First-principles data

Crystal, Space group, System, Functional, E_vac − E_CBM [eV]
ZnGePAs (010), Cc, 7.8 Å film, DFT (r2SCAN), 4.59
Pt3SnS8, P2/m, "2D slab, 3 layers", rVV10, 5.08
GaAl3N2P2, Cm, "(010) surface, 3.5 Å film", MS-PBEl, 2.86
Cs2AgCuO4, Amm2, "(010) surface, 7.8 Å film", hybrid DFT (HSE06), 2.28